At the r²SCAN+rVV10 level, the etch step (*O)SiF3 + H2O(g) → *OH + SiF3(OH)(g) (H2O breaking the last Si-O back bond; once the site has reacted with 1 HF) on amorphous SiO2 with an areal fluorine density of 4.1 atoms/nm² (reaction site: Si, initial bonds to F: 1.56, 1.57 and 1.57 Å, to O: 1.61 Å, bond broken: 1.61 Å, cell area: 1.45 nm²) (remark: this method missed its lab check on barriers; one patch of a glass that a learned potential made; one site of one small amorphous model; the surface is metastable, as it has a lower form) shows an activation energy from the adsorbed state of 0.95 eV, a TS energy relative to isolated reactants of 0.59 eV, a reverse barrier height measured from the adsorbed product state of 1.12 eV and a max(E_later − E_earlier) over all pairs of states on the reaction pathway, desorption included of 0.95 eV.
At the r²SCAN+rVV10 level, the reaction GeH3* → GeH2* + H* (decomposition of an adsorbed fragment; the group's H moves to a surface Si atom that is two bonds from its site, and its Ge atom bonds to a surface Si atom that is bonded to its site) at the two atoms of one dimer (Si-GeH3 and Si-H) on otherwise clean Si(001)-2×1, strained by +3.0% in its plane (2.51 nm² cell) (remark: this method missed its lab check on barriers; a bare dimer is flat rather than buckled in some state; on this stretched face a flat dimer may be lower; the path was followed in a higher electronic state) shows an Ea of 0.59 eV and an Ea,rev of 0.91 eV.